Simulation summary

r2SCANh run on cubic indium nitride finished: calculated energy band gap = 0.41 eV; vs experimental value: band gap = 0.61 eV (zincblende, direct)